YScIr in Pnma, (001) surface, 17.1 Å film by HSE06 → work function φ 2.96 eV
AlGa₃Pt₂Sc₂ in Cm, (010)-oriented surface, 4.2 Å thin film by PBEsol → work function φ 4.35 eV
ZnPd₄Sc₅ in P4/mmm, (101)-oriented surface, 9.6 Å thin film by LDA → work function φ 3.96 eV
Ag₂Pd₆B in Fm3̄m, (111)-oriented surface, 18.5 Å thin film by WC → work function φ 4.91 eV
Zn₆Ni₅Ir in Cmmm, (010)-oriented surface, 12.2 Å thin film by LDA → work function φ 4.47 eV
CrBr₂ in P4₂/mnm, (001)-oriented surface, 3.7 Å thin film by PBEsol → work function φ 4.82 eV
NiGe in P4/nmm, (001) surface, 19.2 Å film by HSEsol+SOC → work function φ 4.74 eV
GaPd₅Pt₆ in Immm, (001)-oriented surface, 11.7 Å thin film by r²SCAN → work function φ 5.30 eV
Sr₂P in R3̄m, (112̄0)-oriented surface, 8.8 Å thin film by PBEsol → work function φ 2.53 eV
Co₂Ge₃O₈ in C2/m, (100)-oriented surface, 14.3 Å thin film by PBEsol → work function φ 4.77 eV
NbWMo2 in Immm, (010) surface, 9.0 Å film by PBEsol → work function φ 4.65 eV
AlNiHf in P6̄2m, (101̄0)-oriented surface, 17.7 Å thin film by r²SCAN → work function φ 3.95 eV
NiNb₈ in I4/mmm, (100)-oriented surface, 4.8 Å thin film by r2SCAN+rVV10 → work function φ 3.82 eV
Zn₅Ag₄ in I4/mmm, (100)-oriented surface, 4.1 Å thin film by HSE06 → work function φ 3.82 eV
PtHf₃S₈, neutral V_Hf (site 1 of 2) in a sheet, 36-atom simulation cell by HLE16 → work function φ 7.87 eV
BaSr4Zn in P4/mmm, (101) surface, 11.6 Å film by LDA → work function φ 1.22 eV